crystal, symmetry, system, functional, remark, result
ordered Cd0.5Zn0.5S, Cm, "(0 1 0)-oriented surface, 9.8 Å thick", Stillinger-Weber (force field), -, surface energy 1.03 J/m2
LN-type ZnSnO3, -, "Ag dopant on a Sn site (Ag_{Sn}), sublattice concentration 1/8", HSE, -, net spin moment of the cell 1 μB; largest spin moment on one atom 0.471 μB
Co2NiCu, P3m1, "(11-20) surface, 3.7 Å film", HSE, -, net magnetic moment 1.23 μB/atom
ordered In0.375Ga0.625As, Fmm2, "Sn dopant on an As site (Sn_{As}) (next to 4 Ga), sublattice concentration 1/16", HSE, doubtful: it includes the strain energy of another functional's geometry, substitution energy 1.83 eV